First-principles data

Formula & System & Theory & Remark & Electromechanical coupling factor kt² [%] \\
\hline
wurtzite GaN with Be on 16.7% of the cation sites and Ge on 16.7% of the cation sites & stress-free, one quasi-random Ga32Be8Ge8N48 cell & DFT (PBEsol) & not checked against measurements & 0.9 \\